DFT results

## ZrFe$_4$Si$_2$ (Pnnm), (130) slab
DFT-r2SCAN results
work function: 4.37 eV

## FeGe2 (Fm-3m), (210) surface
DFT-r2SCAN results
work function: 4.68 eV

## KCo$_2$S$_2$ (I4/mmm), (103) slab
DFT-r2SCAN results
work function: 3.60 eV

## Rh$_2$S$_3$ (R$\bar{3}$), (0001) slab
DFT-r2SCAN results
work function: 5.28 eV

## KTiTe$_2$ (R$\bar{3}$m), (11$\bar{2}$3) slab
DFT-r2SCAN results
work function: 3.28 eV

## La$_3$Rh$_2$Ge$_4$ (C2/m), (31$\bar{1}$) slab
DFT-r2SCAN results
work function: 3.40 eV

## NiP (Pbca), (001) slab, spin-restricted
DFT-r2SCAN results
work function: 5.19 eV

## Nb$_2$Mn (P4$_2$/mnm), (110) slab
DFT-r2SCAN results
work function: 3.92 eV

## WCoB (Pnma), (210) slab, spin-restricted
DFT-r2SCAN results
work function: 5.01 eV

## MoFe2B4 (Immm), (150) surface
DFT-r2SCAN results
work function: 4.66 eV

## Nb$_2$Mn$_3$Be (P6$_3$/mmc), (21$\bar{3}$0) slab
DFT-r2SCAN results
work function: 3.90 eV

## BaSnGe (P$\bar{3}$m1), (01$\bar{1}$2) slab
DFT-r2SCAN results
work function: 3.53 eV

## Hf$_2$V$_2$C$_3$ (C2/m), (101) slab
DFT-r2SCAN results
work function: 3.76 eV

## NbNiSi (Pnma), (001) slab, spin-restricted
DFT-r2SCAN results
work function: 4.12 eV

## FeGa (Pnma), (102) slab
DFT-r2SCAN results
work function: 4.36 eV

## NiPd$_2$Zn (I4/mmm), (114) slab
DFT-r2SCAN results
work function: 4.53 eV